DFT results

With DFT (r2SCAN), we obtain for P trapped at a vacancy in cubic Ir (Fm$\bar{3}$m, no. 225) (nearest neighbors of P: 12 Ir) (remark: not checked against measurements; the small cell strains the interstitial, raising its energy) a vacancy trapping energy of interstitial phosphorus neglecting zero-point energy (positive when trapping is favorable) of 3.65 eV and an E$_{b}$ of interstitial P to the vacancy (with ZPE, E$_{b}$ > 0 for attraction) of 3.72 eV.
Calculations on P trapped at a vacancy in hexagonal Ru (P6$_{3}$/mmc, no. 194) (nearest neighbors of P: 12 Ru) with r2SCAN+rVV10 on rescaled r2SCAN geometries (remark: not checked against measurements; the small cell strains the interstitial, raising its energy) yield a vacancy trapping energy of interstitial phosphorus neglecting zero-point energy (positive when trapping is favorable) of 6.12 eV and a P–vacancy binding energy (relative to interstitial P, positive for attraction, with r2SCAN ZPE correction) of 6.19 eV.
Calculations on P trapped at a vacancy of Sc in cubic Al-Sc compound Al$_{3}$Sc (Pm$\bar{3}$m, no. 221) (phosphorus with 8 Al and 1 Sc in its coordination shell) with RPBE on rescaled r2SCAN geometries (remark: not checked against measurements) yield a vacancy trapping energy of interstitial phosphorus neglecting zero-point energy (positive when trapping is favorable) of 1.38 eV and a P–vacancy binding energy (relative to interstitial P, positive for attraction, with r2SCAN ZPE correction) of 1.39 eV.
Calculations on P trapped at a vacancy in cubic W (Im$\bar{3}$m, no. 229) (nearest neighbors of P: 14 W) with r2SCAN+rVV10 on rescaled r2SCAN geometries (remark: not checked against measurements) yield a vacancy trapping energy of interstitial phosphorus neglecting zero-point energy (positive when trapping is favorable) of 8.21 eV and a P–vacancy binding energy (relative to interstitial P, positive for attraction, with r2SCAN ZPE correction) of 8.28 eV.